First-principles data

compound	symmetry	method	effective mass of electrons [m_e]
InAuTe₂	P1̄, #2	r2SCAN+rVV10	0.22
CoK₂H₅	P4/mmm, #123	r2SCAN	0.81
CsZn2(BO3)F2	R32	r2SCAN	0.54
hexagonal dysprosium oxide	-	r2SCAN	0.81
CuAg₂FrSe₂	C2/m, #12	r2SCAN+rVV10	0.50
Bi₄KF₁₃	I4̄, #82	r2SCAN	2.10
C10H8Cl2CuN2	C2/c	r2SCAN+rVV10	13.00
C₁₆H₁₅N₃O₄	P1̄, #2	r2SCAN+rVV10	12.00
LuLiRb₂Cl₆	Fm3̄m, #225	r2SCAN+rVV10	1.50
SnCrLiS₄	Imma, #74	r2SCAN	0.49
C₁₄H₁₂N₂O₃	P1̄, #2	r2SCAN+rVV10	4.30
Tm₂PbS₄	Pnma, #62	r2SCAN	1.70
CuSrSbTe₃	P2₁/m, #11	r2SCAN+rVV10	0.26
Tl2CdSnTe4	I-42m	r2SCAN+rVV10	0.21
calcium nitride (Ca₃N₂)	C2/m, #12	r2SCAN	0.33
Ca4GeBr4	C2/m	r2SCAN+rVV10	0.51